When the (1 1 0) facet of La₅P₄S [#139] (11.9 Å film) is calculated with r²SCAN-L (remark: doubtful: it includes the strain energy of another functional's geometry), the surface energy is 0.67 J/m².
We ran r²SCAN+SOC on Au7Zn2Ga2 [Imm2] and found that its density of states within about 0.4 eV of the Fermi level is 0.272 states/eV per atom.
When the (1 1 0) facet of wolframite-type ScNbO₄ (7.3 Å film) is calculated with DFT-PBEsol, the ionization potential is 6.80 eV.
We ran PET-OMat-S+D3(BJ) (machine-learned potential) on a neutral Se-site vacancy (V_Se) (site 1 of 4) in Hf₃ZrS₂Se₆ [#8] (36-atom cell, from the pure elements) and found that its formation energy is 2.89 eV.